Simulation summary

Formula & Symmetry & System & Method & Remark & Result \\
\hline
Cd$_4$SeS$_3$ & Pmn2$_1$, No. 31 & nitrogen atom occupying a selenium lattice site ($\mathrm{N_{Se}}$) & HSE06 & further charges may be stable & trap level E$_t$ − E$_v$ (+/0) 0.05 eV; trap depth E$_c$ − E$_t$ (+/0) 1.99 eV; trap level E$_t$ − E$_v$ (0/−) 0.46 eV; trap depth E$_c$ − E$_t$ (0/−) 1.58 eV \\
GaSe0.625S0.375 & P63/mmc & random alloy & r2SCAN+rVV10 & - & cell volume per atom 23.5 Å^3/atom \\